Calculated properties

Within r2SCAN, the monoclinic Sc3AsTe(0 0 1) surface (space group P21/m, #11) (Sc-terminated, with Te beneath) is found to have a tensile surface stress averaged over directions of 0.5 N/m.
Within r2SCAN, the (11-1) surface of BeAs2 (space group C2/c) (ending in Be3As3 over 4 As) is found to have a tensile surface stress averaged over directions of 0.3 N/m.
the thortveitite-type V2Zn2O7(1 1 0) surface (O-terminated, with O and Zn beneath) was studied in r2SCAN, where its tensile surface stress averaged over directions equals 2.5 N/m.
the trigonal InMg2Sc3(10-10) surface (space group P-3m1, #164) (ScMg-terminated, with ScIn beneath) was studied in r2SCAN, where its tensile surface stress averaged over directions equals 0.5 N/m.
Within r2SCAN+rVV10, the rhombohedral ordered Mg0.5Cd0.5Te(11-20) surface (space group R3m, #160) (MgCdTe2-terminated, with MgCdTe2 beneath) is found to have a tensile surface stress averaged over directions of 0.3 N/m.
The (100) surface of TmNi4Cd (space group F-43m) (ending in half a plane of Cd over 2 Ni) was studied in r2SCAN, where its tensile surface stress averaged over directions equals 1.5 N/m.
The (010) surface of ScO (space group Pmmn) (ending in half a plane of ScO over O) was studied in r2SCAN, where its tensile surface stress averaged over directions equals -0.3 N/m.
Within r2SCAN, the orthorhombic AlAu3Mg2(1 3 0) surface (space group Cmmm, #65) (terminated by a half-occupied layer of Mg2Al, with Au beneath) is found to have a tensile surface stress averaged over directions of 1.3 N/m.
Within r2SCAN, the monoclinic Li2O2(2 0 -1) surface (space group C2/m, #12) (Li-terminated, with O beneath) is found to have a tensile surface stress averaged over directions of 0.7 N/m.
the orthorhombic TiLaAsO2(1 0 0) surface (space group Cmcm, #63) (TiLaAsO2-terminated, with TiLaAsO2 beneath) was studied in r2SCAN, where its tensile surface stress averaged over directions equals 1.0 N/m.
the tetragonal FeTi5Sb2(1 0 0) surface (space group I4/mcm, #140) (Ti-terminated, with Sb beneath) was studied in r2SCAN, where its tensile surface stress averaged over directions equals 0.7 N/m.
the monoclinic LaCa2SrTe4(1 1 1) surface (space group P2/m, #10) (LaCa2SrTe4-terminated, with LaCa2SrTe4 beneath) was studied in r2SCAN+rVV10, where its tensile surface stress averaged over directions equals 0.8 N/m.